First-principles data

A (110)-oriented surface of monoclinic Ru₂Cu₃Al₅ [C2/m] (15.9 Å slab) was studied in PBEsol, where its surface energy σ equals 1.94 J/m².
Within vdW-DF-cx, a (010)-oriented surface of orthorhombic NiCu₂ [Immm] (10.6 Å slab) (remark: doubtful: it includes the strain energy of another functional's geometry) is found to have a surface energy σ of 2.56 J/m².